First-principles data

## 4H-silicon carbide, pair made of titanium incorporated on the silicon sublattice and a carbon antisite on the silicon site (Ti(Si)–C(Si)), 4H polytype, charge 0, C1 symmetry, local vibrational mode: the 3rd highest of 5 found about its light atoms, in a phonon gap
PBEsol at r2SCAN's lattice results
remark: its lab check passed, but had no case like this; the defect has a further local mode, which wasn't calculated
vibrational frequency in the harmonic approximation: 707 cm^-1

## Hf2Si in I4/mcm, interstitial Hf
RPBE + defect scattering theory results
remark: not checked against measurements; another form has nearly the same energy
direction-averaged residual resistivity per atomic percent in the dilute limit: 47.6 μΩ cm per at.%

## Hf₀.₅Zr₀.₅O₂ in the monoclinic P21/c phase, Ga substituting on 3.12% of cation sites and F on 1.56% of anion sites, fully relaxed, single Zr₁₆Hf₁₅GaO₆₃F SQS
DFT-PBEsol results
remark: not checked against measurements
energy relative to the polar orthorhombic Pca2_1 phase: -55.0 meV per formula unit

## pristine Ru(0001), reaction HfCp(OMe)3 → Hf(C5H5)(OMe)2* + OMe* (HfCp(OMe)3 = (cyclopentadienyl)trimethoxohafnium) at a full inhibitor layer of acetic acid (bound by AcOH → C2H3O2* + ½ H2; 7.6 per nm²), cell footprint 1.57 nm², gas pressure set to 10 Pa
transition-state theory on rev-vdW-DF2//r2SCAN+rVV10 results
remark: not checked against measurements; from a constrained structure, not a true saddle; the final products' energy is unknown; the inhibitors move aside, over an unknown barrier; with estimated vibrations
lg(r_net / s⁻¹) per site, competing pathways excluded, T = 150 °C: -53.9
lg(r_net / s⁻¹) per site, competing pathways excluded, T = 250 °C: -44.7
lg(r_net / s⁻¹) per site, competing pathways excluded, T = 350 °C: -38.4

## polar Pca2_1 Hf₀.₅Zr₀.₅O₂(001) slab between the N faces of two VN(111) electrodes shorted together, 8 cation planes thick, ordered alloy, rock-salt VN strained to fit the film, abrupt single-domain model, polarization counted from cubic fluorite, at the interface that the polarization points toward
r2SCAN+rVV10 results
remark: not checked against measurements; an electrode reconstructed; the film reconstructed here
area-normalised count of contacts from film hafnium to electrode vanadium: 11.4 per nm²
closest Hf(film)···V(electrode) contact: 2.96 Å
mean separation of film Hf and electrode V atoms in contact across the interface: 3.38 Å

## amorphous 1:2:1 indium-gallium-zinc oxide, H atom (neighbours Ga at 1.61 Å (which has 3 O); nearest O at 2.55 and 2.64 Å) at an O vacancy holding one H (charge 0; as H on metal; the missing O was bonded to 1 In and 2 Ga; nearest metals Ga at 1.9 Å, In at 2.6 Å, Ga at 2.7 Å, In at 3.0 Å and In at 3.6 Å)
DFT-r2SCAN results
remark: not checked against measurements; a learned potential made the glass; this form is never the stable one in HSE06
isotropic ¹H HFCC: 29.3 MHz
smallest-magnitude eigenvalue of the ¹H hyperfine matrix: 24.2 MHz
¹H A-tensor principal value (middle by absolute value): 24.4 MHz
¹H hyperfine interaction along the principal axis of strongest coupling: 39.5 MHz

## a-GaZnO (Ga:Zn = 2:1), O atom (bonded to 4 Ga; 3.46 Å from the defect) at an O vacancy holding two H (charge +2; as one H on metal and a hydroxyl; the missing O was bonded to 3 Ga; nearest metals Ga at 1.6 Å, Ga at 2.0 Å, Ga at 2.3 Å, Zn at 3.1 Å and Ga at 3.2 Å)
DFT-r2SCAN results
remark: such values missed their lab check; a learned potential made the glass
nuclear quadrupole coupling constant C_Q of ¹⁷O: 2.75 MHz
electric field gradient asymmetry parameter: 0.46

## MoI adsorbed on the (110) facet of Mo₅Si₃ with Si as the terminating layer
rev-vdW-DF2 results
q_Bader(ads): -0.20 e
adsorption-induced work function shift Δφ for a surface area of 1.01 nm² per adsorbate: -0.46 eV
highest harmonic vibrational frequency of the adsorbate: 216 cm^-1

## hexagonal ZnO (P63mc) in which Sn substitutes for 1.39% of the Zn (dopant concentration 5.9×10²⁰ cm⁻³), periodic neutral impurities, r2SCAN lattice of the undoped host, spin-orbit coupling neglected
DFT-r2SCAN results
remark: not checked against measurements; its carriers just fill a band of the ordered array, and might be free in a random alloy
host-core-aligned shift of the valence band maximum (VBM) with doping: -0.015 eV
VBM spectral weight: 98 %
Sn character of the VBM: 0.0 %
EC(doped) − EC(undoped) with the host cores aligned: -0.248 eV
CBM spectral weight: 85 %
Sn share of the CB edge: 8.6 %

## bare Mo(110), surface Mo atom (bonded to 10 Mo, and to N of the adsorbate; 0.2 Å above the adsorbate-free surface's top heavy atom; one of 3 alike) beside intact adsorbed Zr(NMe2)4, coverage 0.89 per nm²
r2SCAN on r2SCAN+rVV10 geometries results
atoms-in-molecules (AIM) charge on Mo in the ground state: 0.14 e
Bader charge of Mo with the core hole (hole charge included): -0.31 e
range (max − min) of Mo 3d5/2 shifts over like atoms in the initial-state approximation: 0.11 eV

## SiH₂OCH₃* → CH₃O* + SiH₂* on the Si-terminated ZrSi₂(021) surface (c < a < b)
rev-vdW-DF2 results
TS O···Si distance (bond cleavage): 2.30 Å
magnitude of the TS imaginary frequency with the slab atoms held fixed: 133 cm^-1
q_ads(TS), net Bader charge: -0.92 e
ZPE(TS) − ZPE(reactant state): -0.04 eV

## amorphous Si₃N₄, surface groups: 4.3 NH₂/nm² + 4.3 NH/nm², reaction N-H* + HfCp(OMe)3 → N-Hf(OMe)3* + CpH (HfCp(OMe)3 = (cyclopentadienyl)trimethoxohafnium), supercell area of 1.16 nm²
optB88-vdW//r2SCAN+rVV10 results
remark: not checked against measurements; its edge-sharing tetrahedra may be unusually reactive; one patch of a glass that a learned potential made; the slab has a lower form
reaction energy from the separated reactants to the adsorbed products: -1.28 eV
overall energy change of reaction from isolated reactants to isolated products: -0.52 eV
energy cost of desorbing the volatile by-product: 0.76 eV

## dissociation of adsorbed SiHN(CH₃)₂ into SiN(CH₃)₂* and H* on Si-terminated CoSi₂(111)
harmonic transition-state theory on RPBE//rev-vdW-DF2 results
decadic logarithm of the forward rate coefficient in s⁻¹ at 200 °C: 5.8
decadic logarithm of the forward rate coefficient in s⁻¹ at 300 °C: 7.2
decadic logarithm of the forward rate coefficient in s⁻¹ at 400 °C: 8.1
300 °C reverse rate constant per site at unit coverages, log10(k/s⁻¹): 2.4

## otherwise clean silicon (001)-(2×1) surface whose top atomic layer is germanium, reaction SiH2Cl* → SiHCl* + H* (decomposition of an adsorbed fragment; the group's H moves to a surface Ge atom that is three or more bonds from its site, and its Si atom bonds to a surface Ge atom that is three or more bonds from its site) at the two atoms of one dimer (Ge-SiH2Cl and Ge-Cl), surface supercell of 2.36 nm²
HSE06-D3(BJ)//r2SCAN+rVV10 results
remark: not checked against measurements; a state with two lone dangling bonds may have a lower, spin-polarized form; other bonds change too
energy of the products relative to the reactants: 1.35 eV

## the reaction AlF3* → AlF2* + F* on Rh(111)
RPBE//rev-vdW-DF2 results
remark: this method puts whole depositions too far uphill
reaction energy at infinite separation of the adsorbed species: 1.09 eV

## gaseous SbHMe2⁺, doublet, cation of: hydridodimethylantimony
ωB97X-D3(BJ) results
centre-to-ligand Sb–H distance: 1.678 Å
centre-to-ligand Sb–C distance: 2.107 Å
angle subtended at Sb by two C atoms: 112 degrees
θ_C-Sb-H: 108 degrees